Computed values

When an O atom (bonded to 1 In, 1 Ga and 1 Zn; 3.30 Å from the defect) at an O vacancy holding one H (charge +1; as H on metal; the missing O was bonded to 2 In and 1 Ga; nearest metals Ga at 1.8 Å, In at 2.2 Å, In at 3.0 Å, Ga at 3.7 Å and Ga at 3.7 Å) in amorphous InGaZnO4 is calculated with r²SCAN (remark: not checked against measurements; a learned potential made the glass; without the cell's charged background, about 0.2 eV higher per unit of positive charge; with the core hole its sign may differ), the O 1s binding energy shift in the initial-state approximation, relative to the O mean in the pristine film is -0.53 eV and the initial-state oxygen 1s core-electron binding energy minus that of the same atom without the defect is 0.01 eV.